Calculated properties

We ran DFT (PBEsol) on wurtzite SiC (+3% biaxial strain in the (0001) plane, other dimensions held) and found that its energy relative to the unstrained cell is 32.75 meV/atom and its mean in-plane stress, positive in tension is 16.13 GPa.
We ran rSCAN on zinc-blende GaAs (space group F-43m) (-1.2% uniaxial strain along [110]) and found that its energy relative to the unstrained cell is 1.333 meV/atom and its uniaxial stress, positive in tension is -1.515 GPa.
We ran GFN1-xTB (tight binding) on cooperite (PtS) (-3% biaxial strain in the (001) plane) (remark: doubtful: it relaxed to a cell whose proportions differ from the given one's by over 8%) and found that its energy relative to the unstrained cell is 8.573 meV/atom and its mean in-plane stress, positive in tension is -2.447 GPa.
We ran DFT (PBEsol) on GaSb (-3% uniaxial strain along [001], other dimensions held) and found that its energy relative to the unstrained cell is 7.015 meV/atom and its uniaxial stress, positive in tension is -2.516 GPa.
When Ga2AlN3 (space group I-4m2) (+1% biaxial strain in the (001) plane) is calculated with PET-MAD-S 1.6 (machine-learned potential), the energy relative to the unstrained cell is 1.869 meV/atom and the mean in-plane stress, positive in tension is 2.678 GPa.
When MgAl2O4 spinel (space group Fd-3m) (-2% uniaxial strain along [001]) is calculated with rigid-ion Morse (force field), the energy relative to the unstrained cell is 1.375 meV/atom and the uniaxial stress, positive in tension is -2.275 GPa.
When rhombohedral Sb (space group R-3m) (+2% biaxial strain in the (10-10) plane) is calculated with r2SCAN meta-GGA, the energy relative to the unstrained cell is 4.495 meV/atom and the mean in-plane stress, positive in tension is 1.087 GPa.
We ran PET-OMAD-S (machine-learned potential) on C (space group Fd-3m) (+1.6% uniaxial strain along [001], other dimensions held) and found that its energy relative to the unstrained cell is 4.385 meV/atom and its uniaxial stress, positive in tension is 15.37 GPa.
When AlN (-1% biaxial strain in the (0001) plane) is calculated with PET-OMAD-S (machine-learned potential), the energy relative to the unstrained cell is 3.033 meV/atom and the mean in-plane stress, positive in tension is -4.721 GPa.
When cristobalite-type BPO4 (space group I-4) (+1.5% biaxial strain in the (110) plane, other dimensions held) is calculated with r2SCAN meta-GGA, the energy relative to the unstrained cell is 2.133 meV/atom and the mean in-plane stress, positive in tension is 2.849 GPa.
When ε-Ti2N (space group P42/mnm) (+0.8% uniaxial strain along [110]) is calculated with CHGNet 0.3.0 (machine-learned potential), the energy relative to the unstrained cell is 0.537 meV/atom and the uniaxial stress, positive in tension is 1.614 GPa.
We ran SevenNet-l3i5 (machine-learned potential) on B1 MgSe (+1.8% shear strain between [110] and [001]) and found that its energy relative to the unstrained cell is 0.775 meV/atom and its shear stress is 0.661 GPa.
We ran DFT (PBEsol) on KTaO3 (space group Pm-3m) (-3% uniaxial strain along [001]) and found that its energy relative to the unstrained cell is 17.57 meV/atom and its uniaxial stress, positive in tension is -15.15 GPa.
When 3R-CuRhO2 (+0.8% biaxial strain in the (0001) plane) is calculated with r2SCAN meta-GGA, the energy relative to the unstrained cell is 0.933 meV/atom and the mean in-plane stress, positive in tension is 1.825 GPa.
We ran DFT (PBEsol) on rhombohedral Al4C3 (+0.75% uniaxial strain along [0001]) and found that its energy relative to the unstrained cell is 0.683 meV/atom and its uniaxial stress, positive in tension is 2.654 GPa.
When V (space group Im-3m) (+1.5% uniaxial strain along [001], other dimensions held) is calculated with MEAM (force field), the energy relative to the unstrained cell is 2.208 meV/atom and the uniaxial stress, positive in tension is 3.340 GPa.
When Pt2Al3 (space group P-3m1) (+0.5% uniaxial strain along [0001]) is calculated with MACE-MPA-0 (machine-learned potential), the energy relative to the unstrained cell is 0.232 meV/atom and the uniaxial stress, positive in tension is 0.931 GPa.
We ran PET-MAD-S 1.6 (machine-learned potential) on ordered Mg0.5Zn0.5O (space group R3m) (+0.75% biaxial strain in the (0001) plane) and found that its energy relative to the unstrained cell is 1.203 meV/atom and its mean in-plane stress, positive in tension is 2.058 GPa.
When Rb (space group Im-3m) (-0.8% biaxial strain in the (001) plane) is calculated with DFT (PBEsol) (remark: doubtful: the k-mesh, or the interpolation on it, may be too coarse), the energy relative to the unstrained cell is -0.251 meV/atom and the mean in-plane stress, positive in tension is 0.021 GPa.
We ran PBE+D4+U on ZnO (space group F-43m) (+3% biaxial strain in the (111) plane) and found that its energy relative to the unstrained cell is 15.66 meV/atom and its mean in-plane stress, positive in tension is 7.870 GPa.
When ordered In0.5Al0.5P (space group P-4m2) (-2.4% uniaxial strain along [100]) is calculated with r2SCAN meta-GGA, the energy relative to the unstrained cell is 4.916 meV/atom and the uniaxial stress, positive in tension is -2.846 GPa.
When GeSi3 (space group P3m1) (-1% biaxial strain in the (0001) plane) is calculated with DFT (PBE), the energy relative to the unstrained cell is 2.814 meV/atom and the mean in-plane stress, positive in tension is -2.126 GPa.
When GaBAs2 (space group P-4m2) (+1% biaxial strain in the (001) plane) is calculated with MS2, the energy relative to the unstrained cell is 1.931 meV/atom and the mean in-plane stress, positive in tension is 2.453 GPa.
We ran rSCAN on HfSiC2 (space group P3m1) (+3% uniaxial strain along [1-100]) and found that its energy relative to the unstrained cell is 7.790 meV/atom and its uniaxial stress, positive in tension is 6.339 GPa.
When α-quartz SiO2 (-1.5% biaxial strain in the (0001) plane) is calculated with non-SCC DFTB (tight binding), the energy relative to the unstrained cell is 1.339 meV/atom and the mean in-plane stress, positive in tension is -1.210 GPa.
When α-Zr (-1% biaxial strain in the (0001) plane) is calculated with EAM (force field), the energy relative to the unstrained cell is 2.164 meV/atom and the mean in-plane stress, positive in tension is -1.474 GPa.
We ran PBEsol+D3(BJ) on AuIn2 (space group Fm-3m) (-3% biaxial strain in the (001) plane, other dimensions held) (remark: doubtful) and found that its energy relative to the unstrained cell is 27.34 meV/atom.
When CrB-type NiB (-3.6% biaxial strain in the (100) plane, other dimensions held) is calculated with CHGNet 0.3.0 (machine-learned potential), the energy relative to the unstrained cell is 40.23 meV/atom and the mean in-plane stress, positive in tension is -26.14 GPa.
We ran PET-MAD-S 1.6 (machine-learned potential) on ε-HfH2 (space group I4/mmm) (+1.6% biaxial strain in the (001) plane) (remark: doubtful: it relaxed to a cell whose proportions differ from the given one's by over 8%) and found that its energy relative to the unstrained cell is 2.001 meV/atom and its mean in-plane stress, positive in tension is 2.517 GPa.
When zincblende CdSe (+1.6% biaxial strain in the (001) plane, other dimensions held) is calculated with MACE-MPA-0 (machine-learned potential), the energy relative to the unstrained cell is 3.861 meV/atom and the mean in-plane stress, positive in tension is 1.242 GPa.
We ran DFT (PBE) on ordered Ge0.75Si0.25 (space group P-4m2) (+3% uniaxial strain along [001]) and found that its energy relative to the unstrained cell is 6.280 meV/atom and its uniaxial stress, positive in tension is 2.957 GPa.
We ran GFN1-xTB (tight binding) on rutile RuO2 (-3% biaxial strain in the (001) plane) and found that its energy relative to the unstrained cell is 18.26 meV/atom and its mean in-plane stress, positive in tension is -10.30 GPa.